DFT results

DFT-PBEsol predicts that PtNiGeSi (#6) has a formation energy of -0.55 eV atom⁻¹.

DFT-PBE predicts that Mo₄NiPtAg₂ (#25) (1 + 1 superlattice) has an average nearest-neighbor distance around Ni (CN = 12) of 2.761 Å.

PET-OMAD-S (machine-learned potential) predicts that TiZrGe (#63) has a V/N of 17.8 Å³/atom.

PBE+D3 predicts that ordered ZnTe₀.₂₅S₀.₂₅Se₀.₅ (#156) (1 + 1 superlattice) has an electron band mass of 0.10 m₀.

MS2 predicts that a sheet of PtS₂ (platinum disulfide) (two layers, parallel, S over S) has an ionisation energy of 6.24 eV.

r2SCAN+rVV10 predicts that Zr₂CN (#12) has a N(E) within ~0.4 eV of EF of 0.242 states/eV per atom.

DFT-PBEsol gives ordered CsCdBr₁.₅Cl₁.₅ (#166) (2 + 2 superlattice) a V/N of 30.6 Å³/atom.

SevenNet-l3i5 (machine-learned potential) predicts that PbSnSeS (#123) has a formation energy of -0.48 eV atom⁻¹.

LDA (VWN) predicts that a sheet of VSSe (two layers, turned 180°, Se over Se) has a theoretical Eg of 0.00 eV.

HSE06@PBE predicts that Sr₂ZrSnO₆ (#123) has a theoretical Eg of 5.07 eV.

r2SCAN+rVV10 gives a sheet of CdSc₂Se₄ a theoretical Eg of 1.57 eV.

MACE-MPA-0 (machine-learned potential) gives Pt₂NiPdGe₂Si₂ (#6) (1 + 1 superlattice) a V/N of 15.2 Å³/atom.